At the r2SCAN meta-GGA level, the recoil ejection of H from the surface of bare α-quartz SiO2(0001) surface, its dangling bonds closed by Si–O–Si bridges, with HCl added (3.5 per nm²) (T = 0 K, cell area A = 1.44 nm², outward recoil ⊥ surface, outermost H bound to 1 surface O) shows a pre-recoil H–O bond distance between the kicked species and the surface of 0.96 angstrom, an initial Bader charge of the H recoil atom of 0.68 e and an average Bader charge on the bonded O neighbours prior to recoil of -1.47 e.